According to r²SCAN, SrCa(CO₃)₂ [#15] has an effective mass of electrons of 2.00 m0.